Simulation summary

compound; case; functional; remark; ¹⁷O QCC (C_Q) [MHz]; EFG tensor asymmetry
amorphous oxide of Ga and Zn in the atomic ratio 1:1; "O atom (of a hydroxyl; neighbours Ga at 1.86 Å (which has 4 O), Zn at 2.02 Å (4 O); H at 0.986 Å; 0.99 Å from the defect) at interstitial H (charge +1; as a hydroxyl; nearest metals Ga at 2.3 Å, Ga at 2.3 Å, Zn at 2.4 Å, Ga at 2.7 Å and Zn at 3.0 Å)"; LAK on r²SCAN geometries; "such values missed their lab check; a learned potential made the glass; includes a lasting rearrangement of the glass; the sign means little, as η is near 1"; 5.86; 0.94
amorphous phase of In-Ga-Zn-O with 4:1:1 cation stoichiometry; O atom (bonded to 3 In at 2.12 to 2.21 Å), quenched, defect-free, sample ID 6; r2SCAN meta-GGA; "such values missed their lab check; a learned potential made the glass"; 2.14; 0.43